Relaxed structures from a DFT study of Rh on Al's site in In3AlAs4 (P-43m)

They can include metastable forms and reference structures, such as a clean host or a free molecule. Learned potentials proposed many of the starting structures, and made any amorphous part.

A periodic cell (Al11As48In36Rh, charge +1, atomic moments summing to 0.7 μB), relaxed in r2SCAN+rVV10:
96
Lattice="5.9727 11.9455 5.9727 5.9727 5.9727 -11.9455 -5.9727 11.9455 -5.9727" pbc="T T T"
In 2.986 11.96 -14.927
In 0.011 14.946 -14.932
As 4.549 13.375 -13.367
As 1.432 16.492 -13.365
As 4.547 19.36 -13.369
As 4.544 25.332 -13.368
Al 5.975 11.944 -11.941
Al -0.008 11.964 -11.935
In 2.993 14.929 -11.937
Al 0.004 17.921 -11.94
Al 5.971 17.914 -11.945
In 2.984 20.91 -11.937
Al 5.971 23.897 -11.942
As 4.546 10.509 -10.525
As 1.429 13.379 -10.507
As 7.399 13.381 -10.517
As -1.426 16.494 -10.512
As 4.541 16.499 -10.511
As 1.425 19.352 -10.514
As 7.389 19.368 -10.524
As 4.537 22.477 -10.516
As 7.399 25.328 -10.517
In 2.989 6 -8.968
In 5.963 8.942 -8.977
In -0.002 8.975 -8.952
In 2.989 11.943 -8.958
In 8.955 11.958 -8.961
In 5.967 14.932 -8.963
In 0.009 14.95 -8.951
In 2.981 17.929 -8.954
In 8.941 17.932 -8.966
In 5.956 20.916 -8.957
In 2.978 23.899 -8.958
In -2.991 11.971 -8.945
As 4.547 7.402 -7.4
As 1.433 10.52 -7.397
As 7.408 10.505 -7.419
As -1.419 13.378 -7.395
As 4.542 13.378 -7.404
As 1.429 16.506 -7.385
As 7.393 16.505 -7.403
As 10.532 19.319 -7.356
As 4.537 19.355 -7.395
As 1.422 22.47 -7.4
As 7.385 22.478 -7.407
As 4.535 25.333 -7.405
In 2.986 3.001 -5.966
Al 0.011 5.982 -5.971
In -2.97 8.96 -5.952
In 2.994 8.973 -5.967
Al 0.009 11.948 -5.965
Al 5.977 11.946 -5.991
In -2.99 14.922 -5.98
In 2.986 14.935 -5.972
In 8.96 14.954 -5.989
Al -0.015 17.925 -5.962
Al 5.963 17.924 -5.97
In 2.974 20.909 -5.974
In 8.938 20.92 -5.974
As -4.579 13.29 -4.591
As 7.407 13.386 -4.551
As 10.581 16.551 -4.595
As 1.44 7.403 -4.541
As -1.41 10.517 -4.536
As 4.556 10.53 -4.544
As 1.432 13.38 -4.542
As -1.44 16.484 -4.531
As 4.539 16.497 -4.545
As 1.418 19.366 -4.524
As 7.393 19.356 -4.546
As 4.526 22.465 -4.537
In -0.009 2.99 -2.983
In 2.989 5.97 -2.979
In 0.015 8.954 -2.974
In 5.97 8.963 -2.985
In -2.97 11.931 -2.976
In 2.991 11.954 -2.988
In 0.009 14.938 -2.983
In 5.966 14.935 -2.994
In 2.983 17.925 -2.988
In -0.014 20.936 -2.964
As 1.422 4.535 -1.421
As 4.541 7.407 -1.424
As 1.439 10.525 -1.424
As 4.547 13.38 -1.429
As 1.427 16.503 -1.427
As 7.407 16.491 -1.444
As 4.546 19.349 -1.432
As 1.399 22.516 -1.34
In 2.987 8.962 0.006
Al 5.972 11.952 0
In 2.987 14.941 -0.009
As 4.542 10.536 1.437
As 7.396 13.38 1.436
As 4.537 16.498 1.427
Rh 5.961 11.965 5.958

A periodic cell (Al5As24In18Rh, charge +2), relaxed in HSE06:
48
Lattice="-5.9727 -5.9727 5.9727 -5.9727 5.9727 5.9727 -5.9727 0 -11.9455" pbc="T T T"
In -8.964 0.043 -8.94
As -7.404 1.452 -7.393
In -8.945 -2.976 -6.008
Al -5.982 0.003 -5.954
In -8.968 2.999 -5.931
As -10.574 -4.607 -4.605
As -7.416 -1.437 -4.538
As -10.509 1.422 -4.541
As -4.534 1.433 -4.536
In -11.974 -2.976 -2.987
In -8.942 0.002 -2.971
In -3.005 -0.04 -2.996
In -11.889 2.995 -2.99
In -5.97 2.979 -2.981
As -10.502 -1.444 -1.444
As -4.565 -1.421 -1.423
As -13.375 1.445 -1.448
As -7.394 1.433 -1.421
As -10.52 4.564 -1.418
In -8.958 -2.997 -0.005
Al -11.936 0.001 -0.023
Al -5.985 0.003 0.023
Rh -0.011 0.002 0.01
In -8.961 2.978 -0.004
As -13.353 -1.425 1.42
As -7.415 -1.447 1.439
As -1.388 -1.37 1.38
As -10.521 1.432 1.42
As -7.402 4.562 1.414
As -4.547 1.448 1.451
In -5.943 -2.975 2.98
In -14.911 -0.044 2.99
In -8.974 -0.002 2.967
In -11.947 2.981 2.977
In -6.031 3 2.988
As -10.5 -1.44 4.534
As -4.542 -1.43 4.543
As -13.384 1.432 4.527
As -7.411 1.422 4.538
As -7.341 -4.606 4.601
Al -11.938 -0.002 5.948
In -8.957 2.993 5.926
In -8.97 -2.98 6.004
Al -5.975 0.01 5.973
As -7.408 -1.425 7.404
As -10.521 1.446 7.393
In -8.956 0.045 8.938
As -10.578 -1.351 10.579

A periodic cell (Al5As24In18Rh, charge +1, net moment 1 μB), relaxed in HSE06:
48
Lattice="-5.9727 -5.9727 5.9727 -5.9727 5.9727 5.9727 -5.9727 0 -11.9455" pbc="T T T"
As -7.406 1.436 -7.403
In -8.952 -3.005 -6.007
Al -5.977 0.004 -5.961
In -8.942 3.012 -5.966
As -10.574 -4.636 -4.64
As -7.427 -1.436 -4.554
As -10.512 1.459 -4.556
As -4.53 1.433 -4.53
In -11.958 -3.024 -3.022
In -5.983 -2.984 -2.999
In -8.96 0.012 -2.991
In -2.999 -0.03 -2.972
In -11.918 3.044 -3.02
As -10.513 -1.454 -1.465
As -13.356 1.455 -1.473
As -4.579 -1.421 -1.421
As -16.453 -1.327 -1.418
As -7.399 1.428 -1.426
As -10.511 4.565 -1.424
In -8.961 -2.984 -0.004
Al -11.931 0.009 -0.035
Al -5.99 0.006 0.034
In -8.959 2.983 -0.003
As -13.34 -1.422 1.416
As -1.471 -1.324 1.426
As -10.516 1.43 1.424
As -7.407 4.565 1.423
As -7.407 -1.458 1.462
As -4.568 1.455 1.469
In -11.935 -2.983 2.995
In -5.96 -3.024 3.018
In -14.918 -0.034 2.967
In -8.958 0.011 2.987
In -3.047 0.021 3.041
In -5.998 3.043 3.015
As -13.391 1.433 4.525
As -7.353 -4.63 4.643
As -10.496 -1.431 4.551
As -4.571 -1.443 4.57
As -7.407 1.459 4.553
In -8.971 -3.002 6.002
Al -11.945 0.007 5.959
Al -5.975 0.022 5.974
In -8.973 3.015 5.96
Rh -5.978 5.892 5.973
As -7.379 -1.443 7.376
As -10.512 1.437 7.404
In -8.902 0.016 8.904

A periodic cell (Al5As24In18Rh, net moment 2 μB), relaxed in HSE06:
48
Lattice="-5.9727 -5.9727 5.9727 -5.9727 5.9727 5.9727 -5.9727 0 -11.9455" pbc="T T T"
As -7.442 1.451 -7.398
In -8.979 -3.05 -5.974
Al -6.005 0.004 -5.983
In -8.979 3.052 -5.98
As -7.435 -1.447 -4.561
As -4.568 1.445 -4.569
As -10.52 1.466 -4.555
As -10.518 -4.661 -4.535
In -11.937 -3.04 -3.006
In -5.981 -2.979 -2.996
In -14.874 -0.005 -3.037
In -8.971 0.009 -3.008
In -3.033 -0.009 -3.037
In -11.94 3.048 -3.011
As -10.519 -1.44 -1.457
As -13.356 1.446 -1.464
As -4.561 -1.417 -1.44
As -7.407 1.425 -1.441
As -10.51 4.554 -1.415
In -8.962 -2.972 -0.003
Al -11.937 0.008 -0.014
Al -5.985 0.004 0.014
Rh -0.004 -0.003 0.002
In -8.959 2.975 -0.002
As -13.358 -1.418 1.436
As -1.44 -1.306 1.44
As -10.509 1.427 1.44
As -7.407 4.555 1.413
As -7.402 -1.446 1.456
As -4.566 1.445 1.457
In -11.937 -2.978 2.993
In -5.982 -3.042 3.005
In -14.885 -0.009 3.032
In -8.948 0.009 3.005
In -3.049 0.002 3.036
In -5.974 3.047 3.004
As -7.41 -4.66 4.539
As -4.573 -1.472 4.571
As -10.488 -1.443 4.558
As -13.353 1.447 4.565
As -7.396 1.467 4.551
In -8.944 -3.046 5.967
Al -11.916 0.008 5.982
Al -5.975 0.008 5.973
In -8.937 3.053 5.972
As -7.376 -1.472 7.374
As -10.475 1.453 7.399
As -10.512 -1.309 10.51

A periodic cell (Al5As24In18Rh, charge -1, net moment 3 μB), relaxed in HSE06:
48
Lattice="-5.9727 -5.9727 5.9727 -5.9727 5.9727 5.9727 -5.9727 0 -11.9455" pbc="T T T"
As -7.398 1.428 -7.424
In -8.973 -2.991 -5.951
Al -5.968 0.008 -5.989
In -8.968 2.987 -6.011
As -10.535 -4.555 -4.56
As -7.397 -1.417 -4.547
As -10.516 1.443 -4.543
As -4.542 1.437 -4.549
In -11.922 -2.988 -3.001
In -5.974 -2.972 -2.981
In -8.964 0.007 -2.993
In -2.973 0.029 -2.978
In -11.978 2.987 -2.991
As -10.52 -1.413 -1.423
As -4.529 -1.431 -1.432
As -13.393 1.426 -1.423
As -7.401 1.438 -1.439
As -10.513 4.541 -1.443
In -8.96 -2.973 -0.003
Al -11.961 0.008 0.011
Al -5.96 0.008 -0.01
Rh -0.005 0 0.003
In -8.961 2.992 -0.004
As -13.391 -1.433 1.431
As -7.4 -1.415 1.421
As -10.517 1.438 1.437
As -4.527 1.428 1.422
As -7.408 4.537 1.44
In -11.944 -2.973 2.979
In -5.995 -2.987 2.997
In -14.945 0.029 2.973
In -8.955 0.007 2.99
In -2.978 -0.035 2.974
In -5.939 2.99 2.99
As -10.522 -1.416 4.545
As -4.548 -1.431 4.548
As -13.377 1.437 4.546
As -7.403 1.443 4.54
As -7.382 -4.555 4.556
As -4.564 4.559 4.563
In -8.946 -2.992 5.945
Al -11.954 0.006 5.988
Al -5.976 0.002 5.974
In -8.954 2.985 6.006
As -7.402 -1.433 7.398
As -10.523 1.426 7.421
As -7.389 4.55 7.387
In -8.97 -0.034 8.97

A periodic cell (Al5As24In18Rh, charge -2, net moment 2 μB), relaxed in HSE06:
48
Lattice="-5.9727 -5.9727 5.9727 -5.9727 5.9727 5.9727 -5.9727 0 -11.9455" pbc="T T T"
As -7.392 1.421 -7.427
Al -5.965 0.01 -5.99
In -8.95 3.013 -6.046
In -9.003 -3.035 -5.923
As -10.599 -4.638 -4.631
As -7.414 -1.414 -4.56
As -10.523 1.491 -4.552
As -4.537 1.444 -4.544
In -11.89 -3.033 -3.038
In -5.984 -2.956 -2.982
In -14.868 -0.041 -3.044
In -8.979 0.029 -3.011
In -2.951 0.063 -2.952
In -12.017 3.029 -2.994
As -16.412 -1.377 -1.493
As -10.527 -1.412 -1.441
As -4.532 -1.42 -1.437
As -13.384 1.429 -1.425
As -7.403 1.443 -1.443
As -10.506 4.548 -1.445
In -8.961 -2.951 -0.001
Al -11.959 0.01 0.007
Al -5.965 0.008 -0.007
In -8.96 3 -0.002
As -13.389 -1.421 1.436
As -7.395 -1.415 1.442
As -10.517 1.444 1.442
As -4.536 1.427 1.421
As -7.415 4.547 1.444
As -1.502 -1.369 1.486
In -14.97 0.063 2.949
In -11.936 -2.956 2.981
In -6.027 -3.033 3.036
In -8.943 0.029 3.01
In -3.051 -0.043 3.039
In -5.903 3.025 2.989
As -13.385 1.445 4.543
As -7.321 -4.637 4.629
As -4.589 -1.452 4.591
As -10.509 -1.412 4.559
As -7.397 1.491 4.551
In -8.918 -3.034 5.918
Al -11.958 0.012 5.99
Al -5.975 0.026 5.973
In -8.967 3.017 6.043
Rh -5.97 5.774 5.966
As -7.358 -1.456 7.354
As -10.526 1.424 7.424

A periodic cell (Al5As24In18Rh, charge -4), relaxed in HSE06:
48
Lattice="-5.9727 -5.9727 5.9727 -5.9727 5.9727 5.9727 -5.9727 0 -11.9455" pbc="T T T"
As -7.379 1.382 -7.471
As -10.537 -1.45 -7.372
As -10.585 4.599 -7.317
In -8.962 2.977 -6.103
Al -11.939 -0.005 -5.963
Al -5.941 0.028 -6.023
In -8.994 -2.991 -5.862
As -10.569 -4.608 -4.595
As -13.34 -1.451 -4.556
As -4.54 1.469 -4.577
As -13.27 4.621 -4.636
As -7.358 -1.366 -4.537
As -10.526 1.477 -4.545
In -11.847 -3.006 -3.011
In -8.974 0.045 -3.004
In -2.939 0.096 -2.969
In -12.093 2.986 -2.993
In -5.968 -2.935 -2.942
In -14.944 -0.134 -2.932
As -10.516 4.522 -1.458
As -4.48 -1.426 -1.416
As -10.534 -1.349 -1.394
As -13.426 1.402 -1.369
As -7.385 1.458 -1.443
In -8.953 -2.899 0.011
Rh -17.889 0.019 -0.004
Al -5.924 0.026 -0.037
In -8.954 3.011 0.006
Al -11.982 0.029 0.054
As -13.424 -1.425 1.431
As -7.374 -1.347 1.416
As -4.474 1.399 1.383
As -10.525 1.464 1.461
As -7.389 4.518 1.472
In -2.96 -0.151 2.937
In -6.061 -3.007 3.031
In -11.944 -2.936 2.963
In -8.938 0.048 3.02
In -14.962 0.097 2.982
In -5.821 2.973 3.001
As -7.325 -4.621 4.615
As -10.548 -1.367 4.555
As -13.367 1.468 4.6
As -7.383 1.474 4.565
In -8.903 -2.993 5.87
Al -11.963 0.028 6.041
In -8.934 2.988 6.121
As -10.527 1.394 7.48

A periodic cell (Al5As24In18Rh, charge -3, net moment 1 μB), relaxed in HSE06:
48
Lattice="-5.9727 -5.9727 5.9727 -5.9727 5.9727 5.9727 -5.9727 0 -11.9455" pbc="T T T"
As -7.341 -1.307 -10.556
As -10.551 -1.48 -7.355
As -7.43 1.413 -7.438
In -8.977 3.04 -6.066
Rh -11.93 -5.928 -5.975
Al -11.939 0.001 -5.964
Al -5.983 0.022 -6.016
In -8.994 -3.053 -5.895
As -13.325 -1.481 -4.575
As -7.398 -1.406 -4.554
As -10.525 1.491 -4.551
As -4.573 1.471 -4.589
As -10.524 -4.642 -4.531
In -11.874 -3.044 -3.005
In -5.971 -2.941 -2.96
In -14.895 -0.119 -2.979
In -8.979 0.033 -3.016
In -2.991 0.079 -3.02
In -12.043 3.036 -3.003
As -10.529 -1.382 -1.422
As -4.506 -1.41 -1.432
As -16.524 -1.32 -1.384
As -13.385 1.416 -1.418
As -7.398 1.448 -1.447
As -10.508 4.538 -1.437
In -8.957 -2.917 0.01
Al -11.958 0.028 0.034
Al -5.949 0.021 -0.014
In -8.951 3.002 0.007
As -13.399 -1.41 1.446
As -7.377 -1.39 1.444
As -4.515 1.41 1.428
As -10.507 1.452 1.466
As -7.393 4.537 1.454
In -6.025 -3.051 3.024
In -11.937 -2.94 2.98
In -3.006 -0.125 2.989
In -8.927 0.034 3.031
In -14.911 0.079 3.033
In -5.856 3.028 3.011
As -7.386 -4.643 4.552
As -10.513 -1.398 4.57
As -13.338 1.474 4.61
As -7.377 1.49 4.565
In -8.914 -3.046 5.905
Al -11.926 0.029 6.034
In -8.917 3.049 6.075
As -10.468 1.422 7.447

A periodic cell (Al5As24In18Rh), relaxed in HSE06:
48
Lattice="-5.9727 -5.9727 5.9727 -5.9727 5.9727 5.9727 -5.9727 0 -11.9455" pbc="T T T"
As -7.418 1.445 -7.396
In -8.985 -3.059 -5.996
Al -5.98 0.009 -5.961
In -8.947 3.059 -6
As -10.625 -4.701 -4.696
As -7.446 -1.448 -4.572
As -10.514 1.505 -4.558
As -4.52 1.432 -4.518
In -11.94 -3.074 -3.056
In -14.796 0.018 -3.118
In -5.993 -2.974 -3.002
In -8.975 0.019 -3.013
In -11.96 3.097 -3.037
In -2.972 -0.012 -2.943
As -10.522 -1.465 -1.486
As -16.347 -1.261 -1.516
As -13.339 1.466 -1.489
As -4.582 -1.415 -1.427
As -7.407 1.428 -1.435
As -10.508 4.566 -1.424
In -8.961 -2.973 -0.002
Al -11.928 0.011 -0.041
Al -5.995 0.006 0.04
In -8.958 2.987 -0.002
As -13.339 -1.414 1.424
As -10.511 1.429 1.433
As -7.411 4.568 1.425
As -7.4 -1.469 1.486
As -1.569 -1.248 1.513
As -4.583 1.464 1.482
In -14.949 -0.015 2.941
In -11.926 -2.973 2.999
In -8.946 0.019 3.011
In -5.96 3.093 3.03
In -5.976 -3.073 3.054
In -3.124 0.024 3.115
As -13.403 1.433 4.514
As -4.611 -1.464 4.612
As -10.478 -1.443 4.572
As -7.406 1.506 4.557
As -7.299 -4.698 4.697
In -8.938 -3.057 5.989
Al -11.943 0.014 5.961
Al -5.975 0.053 5.973
In -8.967 3.064 5.999
Rh -5.972 5.7 5.968
As -7.336 -1.468 7.332
As -10.499 1.446 7.397

A periodic cell (Al5As24In18Rh, charge -2), relaxed in HSE06:
48
Lattice="-5.9727 -5.9727 5.9727 -5.9727 5.9727 5.9727 -5.9727 0 -11.9455" pbc="T T T"
As -7.335 -1.18 -10.563
As -7.495 1.443 -7.411
As -10.566 -1.522 -7.342
Rh -11.937 -5.728 -5.966
Al -11.94 -0.002 -5.963
Al -6.03 0.024 -6.016
In -9.018 3.112 -6.038
In -8.989 -3.112 -5.931
As -13.313 -1.52 -4.587
As -7.431 -1.44 -4.571
As -10.532 1.499 -4.561
As -4.601 1.472 -4.616
As -10.422 -4.706 -4.432
In -3.078 -0.001 -3.106
In -11.903 -3.1 -3.003
In -5.979 -2.954 -2.978
In -14.857 -0.11 -3.01
In -8.986 0.021 -3.03
In -12.015 3.101 -3.045
As -10.532 -1.419 -1.454
As -13.346 1.436 -1.473
As -7.404 1.428 -1.453
As -4.541 -1.41 -1.43
As -16.54 -1.183 -1.363
As -10.515 4.537 -1.406
In -8.954 -2.927 0.005
Al -11.937 0.029 0.005
Al -5.968 0.026 0.014
In -8.951 2.973 0.006
As -13.361 -1.412 1.446
As -7.387 4.537 1.423
As -7.375 -1.423 1.469
As -10.498 1.431 1.47
As -4.555 1.434 1.486
In -5.999 -3.102 3.015
In -11.924 -2.955 2.994
In -3.05 -0.112 3.024
In -8.916 0.022 3.043
In -14.825 -0.003 3.119
In -5.885 3.1 3.058
As -7.482 -4.705 4.448
As -10.474 -1.436 4.586
As -13.305 1.473 4.63
As -7.37 1.5 4.575
In -8.916 -3.109 5.94
Al -11.877 0.026 6.032
In -8.879 3.117 6.049
As -10.406 1.447 7.421

A periodic cell (Al5As24In18Rh, charge -2), relaxed in HSE06:
48
Lattice="-5.9727 -5.9727 5.9727 -5.9727 5.9727 5.9727 -5.9727 0 -11.9455" pbc="T T T"
As -7.311 -1.287 -10.594
As -10.53 -1.483 -7.376
As -7.454 1.432 -7.425
Rh -11.939 -5.708 -5.965
Al -11.94 -0.011 -5.964
Al -6.005 0.019 -6.019
In -9.004 3.055 -6.037
In -8.974 -3.056 -5.923
As -13.348 -1.483 -4.552
As -7.4 -1.421 -4.558
As -4.59 1.467 -4.609
As -10.52 1.467 -4.55
As -10.42 -4.625 -4.442
In -3.054 0.018 -3.077
In -11.892 -3.048 -2.995
In -5.972 -2.957 -2.97
In -14.91 -0.089 -2.955
In -8.975 0.013 -3.016
In -12.013 3.046 -3.033
As -7.403 1.438 -1.451
As -10.525 -1.403 -1.429
As -4.521 -1.421 -1.425
As -13.358 1.428 -1.438
As -10.516 4.529 -1.428
As -16.568 -1.284 -1.334
In -8.952 -2.934 0.007
Al -11.944 0.022 0.022
Al -5.961 0.022 -0.005
In -8.953 2.982 0.006
As -13.382 -1.423 1.441
As -7.379 -1.404 1.444
As -7.389 4.526 1.443
As -10.501 1.438 1.466
As -4.543 1.428 1.452
In -11.931 -2.957 2.985
In -6.007 -3.047 3.007
In -2.994 -0.092 2.97
In -8.929 0.013 3.03
In -5.888 3.046 3.047
In -14.849 0.017 3.091
As -7.48 -4.624 4.454
As -10.503 -1.42 4.574
As -13.313 1.467 4.624
As -7.383 1.467 4.565
In -8.928 -3.055 5.934
Al -11.902 0.018 6.035
In -8.898 3.055 6.05
As -10.448 1.432 7.437

A periodic cell (Al5As24In18Rh, charge -1, net moment 1 μB), relaxed in HSE06 with forces of up to 0.10 eV/Å left:
48
Lattice="-5.9727 -5.9727 5.9727 -5.9727 5.9727 5.9727 -5.9727 0 -11.9455" pbc="T T T"
As -7.44 1.455 -7.395
Al -6.004 0.009 -5.981
In -8.966 3.088 -6.011
In -9.014 -3.098 -5.949
As -10.59 -4.738 -4.619
As -7.453 -1.449 -4.576
As -4.56 1.448 -4.556
As -10.526 1.515 -4.56
In -14.794 -0.002 -3.117
In -11.906 -3.089 -3.047
In -5.99 -2.963 -2.998
In -8.984 0.027 -3.025
In -2.995 0.036 -2.996
In -11.979 3.094 -3.012
As -10.526 -1.445 -1.477
As -16.372 -1.268 -1.537
As -13.348 1.453 -1.469
As -4.564 -1.402 -1.448
As -7.409 1.43 -1.444
As -10.504 4.567 -1.417
In -8.962 -2.958 -0.002
Al -11.936 0.009 -0.021
Al -5.987 0.004 0.021
In -8.959 2.987 -0.003
As -13.356 -1.402 1.446
As -10.508 1.431 1.442
As -7.416 4.567 1.416
As -7.396 -1.449 1.477
As -1.546 -1.257 1.535
As -4.574 1.451 1.462
In -6.011 -3.089 3.045
In -11.929 -2.962 2.996
In -14.925 0.035 2.994
In -8.936 0.026 3.022
In -5.941 3.09 3.005
In -3.127 0.003 3.114
As -7.331 -4.738 4.618
As -4.617 -1.491 4.616
As -10.471 -1.444 4.575
As -13.363 1.45 4.554
As -7.394 1.515 4.559
In -8.907 -3.095 5.942
Al -11.919 0.014 5.981
Al -5.975 0.038 5.973
In -8.949 3.092 6.009
Rh -5.972 5.698 5.97
As -7.331 -1.494 7.328
As -10.478 1.457 7.395

A periodic cell (Al5As24In18Rh, charge +2), relaxed in DD-RSH-CAM:
48
Lattice="-5.9727 -5.9727 5.9727 -5.9727 5.9727 5.9727 -5.9727 0 -11.9455" pbc="T T T"
In -8.96 0.046 -8.945
As -7.407 1.454 -7.389
In -8.947 -2.976 -6.013
Al -5.984 0.005 -5.951
In -8.97 3.002 -5.926
As -10.583 -4.613 -4.615
As -7.417 -1.439 -4.54
As -10.511 1.419 -4.543
As -4.532 1.43 -4.534
In -11.979 -2.978 -2.989
In -8.944 -0.002 -2.974
In -3.002 -0.045 -2.992
In -11.884 2.999 -2.991
In -5.969 2.978 -2.981
As -10.504 -1.448 -1.445
As -4.57 -1.419 -1.42
As -13.372 1.447 -1.449
As -7.394 1.429 -1.422
As -10.522 4.567 -1.414
In -8.958 -3 -0.005
Al -11.933 0.002 -0.026
Al -5.987 0.005 0.025
Rh -0.013 0.002 0.012
In -8.961 2.978 -0.004
As -13.349 -1.423 1.418
As -7.412 -1.449 1.44
As -1.381 -1.365 1.371
As -10.521 1.428 1.419
As -7.399 4.566 1.41
As -4.55 1.451 1.453
In -5.939 -2.975 2.981
In -14.915 -0.047 2.985
In -8.973 -0.004 2.969
In -11.947 2.979 2.976
In -6.034 3.004 2.99
As -10.499 -1.442 4.536
As -4.54 -1.425 4.54
As -13.385 1.428 4.525
As -7.407 1.419 4.539
As -7.331 -4.612 4.609
Al -11.936 0 5.945
In -8.955 2.995 5.92
In -8.967 -2.982 6.009
Al -5.975 0.007 5.973
As -7.411 -1.421 7.407
As -10.519 1.448 7.391
In -8.96 0.049 8.943
As -10.587 -1.343 10.589

A periodic cell (Al5As24In18Rh, charge +1, net moment 1 μB), relaxed in DD-RSH-CAM with forces of up to 0.10 eV/Å left:
48
Lattice="-5.9727 -5.9727 5.9727 -5.9727 5.9727 5.9727 -5.9727 0 -11.9455" pbc="T T T"
As -7.406 1.436 -7.403
In -8.952 -3.005 -6.007
Al -5.977 0.004 -5.961
In -8.942 3.012 -5.966
As -10.574 -4.636 -4.64
As -7.427 -1.436 -4.554
As -10.512 1.459 -4.556
As -4.53 1.433 -4.53
In -11.958 -3.024 -3.022
In -5.983 -2.984 -2.999
In -8.96 0.012 -2.991
In -2.999 -0.03 -2.972
In -11.918 3.044 -3.02
As -10.513 -1.454 -1.465
As -13.356 1.455 -1.473
As -4.579 -1.421 -1.421
As -16.453 -1.327 -1.418
As -7.399 1.428 -1.426
As -10.511 4.565 -1.424
In -8.961 -2.984 -0.004
Al -11.931 0.009 -0.035
Al -5.99 0.006 0.034
In -8.959 2.983 -0.003
As -13.34 -1.422 1.416
As -1.471 -1.324 1.426
As -10.516 1.43 1.424
As -7.407 4.565 1.423
As -7.407 -1.458 1.462
As -4.568 1.455 1.469
In -11.935 -2.983 2.995
In -5.96 -3.024 3.018
In -14.918 -0.034 2.967
In -8.958 0.011 2.987
In -3.047 0.021 3.041
In -5.998 3.043 3.015
As -13.391 1.433 4.525
As -7.353 -4.63 4.643
As -10.496 -1.431 4.551
As -4.571 -1.443 4.57
As -7.407 1.459 4.553
In -8.971 -3.002 6.002
Al -11.945 0.007 5.959
Al -5.975 0.022 5.974
In -8.973 3.015 5.96
Rh -5.978 5.892 5.973
As -7.379 -1.443 7.376
As -10.512 1.437 7.404
In -8.902 0.016 8.904

A periodic cell (Al5As24In18Rh, net moment 2 μB), relaxed in DD-RSH-CAM:
48
Lattice="-5.9727 -5.9727 5.9727 -5.9727 5.9727 5.9727 -5.9727 0 -11.9455" pbc="T T T"
As -7.44 1.448 -7.395
In -8.979 -3.051 -5.973
Al -6.006 0.004 -5.984
In -8.978 3.053 -5.982
As -7.432 -1.445 -4.564
As -4.573 1.443 -4.574
As -10.523 1.465 -4.559
As -10.515 -4.662 -4.531
In -11.935 -3.041 -3.005
In -5.981 -2.979 -2.997
In -14.87 -0.007 -3.04
In -8.972 0.009 -3.009
In -3.036 -0.007 -3.039
In -11.94 3.049 -3.011
As -10.522 -1.437 -1.454
As -13.353 1.443 -1.462
As -4.564 -1.415 -1.438
As -7.404 1.421 -1.439
As -10.512 4.557 -1.412
In -8.962 -2.973 -0.003
Al -11.937 0.008 -0.014
Al -5.985 0.003 0.014
Rh -0.005 -0.002 0.003
In -8.958 2.974 -0.002
As -13.355 -1.415 1.434
As -1.444 -1.305 1.443
As -10.512 1.423 1.437
As -7.405 4.557 1.41
As -7.399 -1.443 1.453
As -4.57 1.442 1.455
In -11.937 -2.978 2.993
In -5.983 -3.043 3.004
In -14.882 -0.008 3.034
In -8.947 0.009 3.006
In -3.053 0.001 3.039
In -5.973 3.049 3.004
As -7.413 -4.661 4.536
As -4.578 -1.472 4.575
As -10.491 -1.44 4.561
As -13.348 1.445 4.569
As -7.393 1.466 4.554
In -8.944 -3.047 5.966
Al -11.915 0.008 5.983
Al -5.975 0.009 5.973
In -8.937 3.054 5.973
As -7.371 -1.472 7.369
As -10.476 1.45 7.396
As -10.51 -1.307 10.508

A periodic cell (Al5As24In18Rh, charge -1, net moment 3 μB), relaxed in DD-RSH-CAM with forces of up to 0.11 eV/Å left:
48
Lattice="-5.9727 -5.9727 5.9727 -5.9727 5.9727 5.9727 -5.9727 0 -11.9455" pbc="T T T"
As -7.394 1.424 -7.423
Al -5.967 0.007 -5.991
In -8.965 2.984 -6.012
In -8.97 -2.988 -5.95
As -10.528 -4.548 -4.553
As -4.546 1.435 -4.554
As -7.393 -1.413 -4.549
As -10.518 1.44 -4.545
In -11.92 -2.984 -2.998
In -5.973 -2.973 -2.982
In -8.964 0.007 -2.993
In -2.976 0.03 -2.982
In -11.979 2.984 -2.988
As -10.522 -1.408 -1.418
As -4.53 -1.429 -1.43
As -13.391 1.422 -1.419
As -7.399 1.435 -1.436
As -10.515 4.542 -1.441
In -8.96 -2.974 -0.003
Al -11.962 0.008 0.013
Al -5.959 0.008 -0.012
Rh -0.005 0.001 0.003
In -8.961 2.991 -0.004
As -13.389 -1.431 1.429
As -7.398 -1.41 1.415
As -10.52 1.435 1.434
As -4.528 1.424 1.418
As -7.406 4.538 1.438
In -11.945 -2.974 2.979
In -5.997 -2.983 2.993
In -14.941 0.03 2.977
In -8.955 0.006 2.99
In -2.981 -0.036 2.977
In -5.937 2.987 2.987
As -7.39 -4.548 4.548
As -10.527 -1.412 4.547
As -7.4 1.441 4.542
As -4.552 -1.428 4.552
As -13.372 1.435 4.551
As -4.558 4.552 4.557
In -8.949 -2.989 5.944
Al -11.955 0.005 5.99
Al -5.976 0.003 5.974
In -8.957 2.982 6.006
As -7.398 -1.43 7.394
As -10.526 1.423 7.42
As -7.395 4.544 7.393
In -8.968 -0.036 8.967
